First-principles data

Task: estimate the HISS result for interstitial Si in 3C-SiC in F-43m (net spin 1 μB at charge +3 and 2 μB at charge +2) (remark: the spin is unsure; depends on the cell's size; from an extrapolated curve; such barriers missed their lab check, and real ones can be far lower).
Answer: classical barrier to electron trapping by the defect in charge state +3, from configuration-coordinate curves 0.35 eV

Q: What does DD-r²SCAN give for the (N_{O}–Ta_{Hf}) defect complex in baddeleyite-type HfO2 (on the O site with 3 Hf neighbours at a mean 2.08 Å, net spin 1 μB at charge +3 and 0 μB at charge +2, in a metastable form at charge +2) (remark: one charge is never the lowest (negative U); the pair isn't bound at some charges; the host also self-traps holes; such barriers missed their lab check, and real ones can be far lower)?
A: The classical hole trapping barrier from configuration-coordinate potential energy curves, defect charge +2 before capture is 0.17 eV and the hole capture barrier from Marcus theory (initial charge state +2) is 0.16 eV.

Q: What does HISS give for the P_{Al} defect in w-AlN (net spin 1 μB at charge +1 and 0 μB at charge 0, in a metastable form at charge 0) (remark: one charge is never the lowest (negative U); one vibration describes it poorly; such barriers missed their lab check, and real ones can be far lower)?
A: The classical barrier to electron trapping by the defect in charge state +1, from configuration-coordinate curves is 0.00 eV, the electron capture barrier from Marcus theory (initial charge state +1) is 0.01 eV and the hole capture barrier from Marcus theory (initial charge state 0) is 0.28 eV.

Q: What does DD-r²SCAN give for the Co_{Ga} defect in zincblende GaP in F-43m (net spin 2 μB at charge 0 and 3 μB at charge -1) (remark: depends on the cell's size; from an extrapolated curve; such barriers missed their lab check, and real ones can be far lower)?
A: The classical hole trapping barrier from configuration-coordinate potential energy curves, defect charge -1 before capture is 0.23 eV.

Task: estimate the r2SCAN result for the (Vac_{Ga}–H_{i}) defect complex in β-Ga2O3 (on the Ga site with 4 O neighbours at a mean 1.84 Å, net spin 2 μB at charge +2 and 1 μB at charge +1) (remark: the same atoms are lower as another defect; one vibration describes it poorly; the host also self-traps holes; from an extrapolated curve; such barriers missed their lab check, and real ones can be far lower).
Answer: classical hole trapping barrier from configuration-coordinate potential energy curves, defect charge +1 before capture 0.29 eV and hole capture barrier from Marcus theory (initial charge state +1) 0.32 eV

Task: estimate the HSE06 result for Ge on Al's site in α-Al2O3 in R-3c (net spin 1 μB at charge 0 and 0 μB at charge -1) (remark: one charge is never the lowest (negative U); such barriers missed their lab check, and real ones can be far lower).
Answer: classical barrier to electron trapping by the defect in charge state 0, from configuration-coordinate curves 0.17 eV, electron capture barrier from Marcus theory (initial charge state 0) 0.19 eV and hole capture barrier from Marcus theory (initial charge state -1) 1.83 eV

Task: estimate the r2SCAN result for the (B_{Ga}–Li_{Ga}) defect complex in alpha-GaN (net spin 0 μB at charge 0 and 1 μB at charge -1) (remark: the same atoms are lower as another defect; the spin is unsure; one charge would lose its carrier to a band; one vibration describes it poorly; from an extrapolated curve; such barriers missed their lab check, and real ones can be far lower).
Answer: classical barrier to electron trapping by the defect in charge state 0, from configuration-coordinate curves 0.08 eV

Task: estimate the r2SCAN result for the (Al_{Si}–H_{i}) defect complex in β-Si3N4 in P6_3/m (net spin 0 μB at charge 0 and 1 μB at charge -1, in a metastable form at charge -1) (remark: one charge is never the lowest (negative U); one charge would lose its carrier to a band; such barriers missed their lab check, and real ones can be far lower).
Answer: classical hole trapping barrier from configuration-coordinate potential energy curves, defect charge -1 before capture 1.43 eV